First-principles data

According to RPBE//rev-vdW-DF2, SiF3CH3(a) → SiF2CH3(a) + F(a) on the Si-terminated (111) face of NiSi2 (remark: not checked against measurements) has a ΔE_rxn (species adsorbed separately) of -0.25 eV.

According to PBEsol ΔSCF on r2SCAN geometries, Ni at the Sn position in tetragonal rutile stannic oxide (charge 0, atom: O with 1 Ni at 1.93 Å and 2 Sn at 2.08 to 2.09 Å, 1.9 Å from the defect) (remark: such values missed their lab check; less sure, as charge may have moved towards the hole) has an O 1s core-level shift relative to the perfect crystal of -0.31 eV.

According to transition-state theory on r2SCAN+rVV10, trimethylaluminium adsorbed on a full inhibitor layer of butanethiol (bound by BuSH → C4H9* + S* + ½ H2; 2.7 per nm²) on bare W(110) (1.48 nm² cell) (remark: not checked against measurements; with estimated vibrations) has a molecular desorption activation energy from the local Arrhenius slope at 250 °C of 0.97 eV, a log₁₀ of the Arrhenius prefactor for desorption of the intact molecule, in s⁻¹, at 250 °C of 19.3, a log10 k_des (k_des in s⁻¹) for desorption of the intact molecule at 150 °C of 7.7, a log10 k_des (k_des in s⁻¹) for desorption of the intact molecule at 250 °C of 9.9 and a log10 k_des (k_des in s⁻¹) for desorption of the intact molecule at 350 °C of 11.4.

According to r2SCAN+rVV10, the etch step (*O)3Si(OCH3) + HF(g) → (*O)3SiF + CH3OH(g) (HF replacing OCH3) on hydroxylated α-cristobalite SiO2(101) (4.9 OH/nm², single silanols) (1.63 nm² cell) has a Si-F distance at the transition state (a bond that the reaction forms) of 2.17 Å, a O-H distance at the transition state (a bond that the reaction forms) of 1.01 Å, a scissile F–H bond length in the transition structure of 1.50 Å, a scissile Si–O bond length in the transition structure of 1.77 Å and a lower limit of the transition-state imaginary vibrational frequency of 236 cm^-1.

At the transition-state theory on rev-vdW-DF2//r2SCAN+rVV10 level, the reaction O-H* + HfCp(NMe2)3 → O-Hf(C5H5)(NMe2)2* + HNMe2 (HfCp(NMe2)3 = (cyclopentadienyl)tris(dimethylamido)hafnium) at a full inhibitor layer of bis(dimethylamino)dimethylsilane (bound by SiMe2(NMe2)2 + H* → SiC4H12N* + C2H7N; 1.7 per nm²) on amorphous HfO2 with 6.7 OH per nm² (1.19 nm² cell, gas at 10 Pa) (remark: not checked against measurements; a product has no bond to the surface, and might desorb; a surface atom is drawn up, over an unknown barrier; one patch of a glass that a learned potential made; with estimated vibrations) shows a log10(r_net / s⁻¹) per site at 150 °C, competing reactions neglected of -25.4, a log10(r_net / s⁻¹) per site at 250 °C, competing reactions neglected of -22.0 and a log10(r_net / s⁻¹) per site at 350 °C, competing reactions neglected of -19.6.

At the RPBE//rev-vdW-DF2 level, the reaction CHCHCHCCH* + O* → CHCCHCHC* + OH* on Ru(10-11) shows a barrier height from the separately adsorbed reactants of 1.26 eV.

According to DFT-HSE06, V_N near the Si2N2O/Si(001) interface (3.2 Å into the amorphous Si2N2O from interface 2, at a site bonded to 3 Si) (remark: one site in one model) has a M_tot (spin) for charge state -1 of 0.00 μB and a shortest Si-Si distance across the vacancy in charge state -1 of 2.29 Å.

At the r2SCAN+rVV10 level, NiCp2 adsorbed on bare Si(100), with buckled dimers (p(2×2)) (coverage 0.85 per nm², intact) (remark: partly dissociated, with a bond stretched by over 18%) shows an adsorption-induced deformation energy of the surface of 0.96 eV, an adsorbate preparation energy of 1.82 eV, an adsorbate-surface interaction energy E_int at the adsorbed geometry of -5.53 eV and a nonlocal vdW term of the adsorption energy of -0.59 eV.

At the DFT-r2SCAN level, the symmetric Σ9 [1-10] tilt grain boundary with (221) boundary plane in fcc Ir shows a largest interstitial void radius, measured to the nearest nucleus of 2.12 Å.

At the DFT (LDA) level, polar o-ZrO2 co-doped on the cation sublattice with Ga (6.25%) and Nb (6.25%) (stress-free, one quasi-random Zr28Ga2Nb2O64 cell, single domain, axis 1 the long one and 3 along the polarization as counted from fluorite) (remark: not checked against measurements) shows a stiffness tensor element c44 of 78 GPa, a stiffness tensor element c55 of 82 GPa and a stiffness tensor element c66 of 116 GPa.

According to optB88-vdW//PBE0-D3(BJ), the gas-phase reaction CH3CH(CH3)OH → CH3C(CH3)OH + H (remark: not checked against measurements) has a molar enthalpy of reaction at 298 K of 376.1 kJ mol⁻¹.

According to DFT-r2SCAN, (111) cleavage with O occupying interstitial sites on the fracture plane in aluminium in Fm-3m (3.63 O per nm² or 1 per 4 primitive cells of the plane, neutral cell, cut between atomic planes 2.30 Å apart, with O in the crystal before cleaving) has a QTAIM atomic charge q(O) of -1.88 e, a d_min(O-Al) of 1.853 Å and an expansion perpendicular to the sheet of 0.20 Å.

According to rev-vdW-DF2//r2SCAN+rVV10, PH3 adsorbed on bare hexagonal La2O3(0001) (coverage 0.83 per nm², intact) (remark: not checked against measurements) has an adsorption energy E_ads (negative = exothermic) of -0.34 eV.

At the rev-vdW-DF2 level, the sublimation Ga2(NHtBu)2Cl4(s) → Ga2(NHtBu)2Cl4(g) (molecular crystal, space group P21/c, 2 formula units per primitive cell) (remark: this method missed its lab check on differences between like compounds; probably too high, as the crystal has no thermal expansion or disorder; a very soft mode may overstate the entropy and pressure) shows a Δ_subS at 298 K and 1 bar of 227 J/(mol K).

According to r2SCAN+rVV10, the reaction O-H* + Mo(NMe2)4 → O-Mo(NMe2)3* + HNMe2 (Mo(NMe2)4 = tetrakis(dimethylamido)molybdenum) at a full inhibitor layer of bis(dimethylamino)dimethylsilane (bound by SiMe2(NMe2)2 + H* → SiC4H12N* + C2H7N; 1.8 per nm²), less one molecule per cell, on a-Al2O3 slab with 7.2 surface OH per nm² (1.11 nm² cell) (remark: an unconfirmed saddle; one patch of a glass that a learned potential made; the slab has a lower form) has a QTAIM charge of the reacting Mo atom at the transition state of 1.89 e and a QTAIM charge of the reacting N atom at the transition state of -1.16 e.

According to PBE0-D3(BJ)//ωB97X-D3(BJ), the gas-phase dissociative ionization e⁻ + BMe2(OMe) → BMe2 + OCH3⁺ (rearranged) + 2 e⁻ (remark: not checked against measurements) has an Eth (thermochemical, 0 K) of 12.95 eV.